V₅Ni₇ [C2/m, monoclinic]; r2SCAN; plasma frequency: 2.27 eV; rms Fermi velocity: 1.70 ×10⁵ m/s; resistivity times mean free path: 17.7 ×10⁻¹⁶ Ω m²; lowest plasma frequency: 1.84 eV; highest plasma frequency: 2.58 eV; resistivity times mean free path along best axis: 13.5 ×10⁻¹⁶ Ω m²
LaOsRhB2 [F222]; r2SCAN; plasma frequency: 2.89 eV; rms Fermi velocity: 4.48 ×10⁵ m/s; resistivity times mean free path: 27.4 ×10⁻¹⁶ Ω m²; lowest plasma frequency: 2.49 eV; highest plasma frequency: 3.44 eV; resistivity times mean free path along best axis: 19.2 ×10⁻¹⁶ Ω m²
Ca₈ZnIn₂ [C2/m, monoclinic]; r2SCAN; plasma frequency: 1.62 eV; rms Fermi velocity: 3.04 ×10⁵ m/s; resistivity times mean free path: 63.0 ×10⁻¹⁶ Ω m²; lowest plasma frequency: 1.34 eV; highest plasma frequency: 1.92 eV; resistivity times mean free path along best axis: 49.0 ×10⁻¹⁶ Ω m²
Nb₂AlC MAX phase; r2SCAN; plasma frequency: 4.76 eV; rms Fermi velocity: 5.70 ×10⁵ m/s; resistivity times mean free path: 13.4 ×10⁻¹⁶ Ω m²; lowest plasma frequency: 2.43 eV; highest plasma frequency: 5.57 eV; resistivity times mean free path along best axis: 10.0 ×10⁻¹⁶ Ω m²